Simulation summary

* RhSn2 in Cmce, +2% uniaxial strain along [100], other dimensions held: r²SCAN mean distance to the nearest neighbour 2.778 Å, shortest distance from Rh to its first shell of neighbours 2.775 Å, longest distance from Rh to its first shell of neighbours 2.956 Å
* monoclinic PtPd<sub>3</sub>P in C2/m, under biaxial strain of +2% in the (001) plane: r²SCAN (remark: doubtful) mean distance to the nearest neighbour 2.396 Å, shortest distance from Pt to its first shell of neighbours 2.392 Å, longest distance from Pt to its first shell of neighbours 2.416 Å
* ilmenite-type ZnSnO<sub>3</sub> in R-3, +2.25% shear deformation between [11-20] and [0001]: r²SCAN mean distance to the nearest neighbour 2.031 Å, shortest distance from O to its first shell of neighbours 2.021 Å, longest distance from O to its first shell of neighbours 2.335 Å
* rhombohedral MgLa<sub>2</sub>SiO<sub>6</sub> in R-3, under biaxial strain of -3.6% in the (0001) plane, other dimensions fixed: HSE mean distance to the nearest neighbour 1.923 Å, shortest distance from La to its first shell of neighbours 2.493 Å, longest distance from La to its first shell of neighbours 2.706 Å
* C3S2 in Cmce, +3% shear strain between [100] and [010]: HSE06+D3 mean distance to the nearest neighbour 1.380 Å, shortest distance from S to its first shell of neighbours 1.542 Å, longest distance from S to its first shell of neighbours 1.542 Å
* orthorhombic Rh<sub>3</sub>Co<sub>13</sub> in Cmm2, under biaxial strain of +2% in the (010) plane, other dimensions fixed: GGA-PBEsol mean distance to the nearest neighbour 2.484 Å, shortest distance from Rh to its first shell of neighbours 2.498 Å, longest distance from Rh to its first shell of neighbours 2.697 Å
* monoclinic BaMnSb<sub>2</sub>O<sub>8</sub> in C2/m, spin spiral with a rotation angle of 120°: GGA-PBEsol mean distance to the nearest neighbour 1.942 Å
* ZnHg4S4Se in P1, on the lattice of ZnCd4S4Se: HSE mean distance to the nearest neighbour 2.458 Å, mean distance from the Hg site to its 4 nearest neighbours 2.573 Å
* monoclinic Sn<sub>8</sub>S<sub>5</sub>SeTe<sub>2</sub> in P2/m, in the unit cell of Pb<sub>8</sub>S<sub>5</sub>SeTe<sub>2</sub>: r²SCAN mean distance to the nearest neighbour 2.866 Å, mean distance from the Sn site to its 6 nearest neighbours 3.078 Å
* Na3AuS2 in R32, on the lattice of Ag3AuS2: GGA-PBEsol mean distance to the nearest neighbour 2.367 Å, mean distance from the Na site to its 2 nearest neighbours 2.480 Å
* cubic BaCaTaNbO<sub>6</sub> in F-43m, +3% [001] uniaxial strain, lateral dimensions fixed: r²SCAN mean distance to the nearest neighbour 2.193 Å, shortest distance from Ca to its first shell of neighbours 2.864 Å, longest distance from Ca to its first shell of neighbours 2.907 Å
* orthorhombic C<sub>2</sub>H<sub>6</sub>S<sub>2</sub> in P2<sub>1</sub>2<sub>1</sub>2<sub>1</sub>, +4.5% shear deformation between [100] and [010]: r2SCAN+D3(BJ) mean distance to the nearest neighbour 1.192 Å, shortest distance from C to its first shell of neighbours 1.087 Å, longest distance from C to its first shell of neighbours 1.092 Å
* WNi4Al in F-43m, on the lattice of WMn4Al: GGA-PBEsol mean distance to the nearest neighbour 2.454 Å, mean distance from the Ni site to its 6 nearest neighbours 2.324 Å
* tetragonal GeSe<sub>2</sub> in I-42d, under biaxial strain of +2.4% in the (001) plane, other dimensions fixed: HSE mean distance to the nearest neighbour 2.376 Å, shortest distance from Ge to its first shell of neighbours 2.376 Å, longest distance from Ge to its first shell of neighbours 2.376 Å
* ε-CoSi, under biaxial strain of +3% in the (110) plane, other dimensions fixed: r²SCAN mean distance to the nearest neighbour 2.321 Å, shortest distance from Co to its first shell of neighbours 2.309 Å, longest distance from Co to its first shell of neighbours 2.780 Å
* triclinic Se<sub>2</sub>S in P1, under biaxial strain of -3.6% in the (001) plane, other dimensions fixed: HSE06+D3 mean distance to the nearest neighbour 2.206 Å, shortest distance from S to its first shell of neighbours 2.180 Å, longest distance from S to its first shell of neighbours 2.187 Å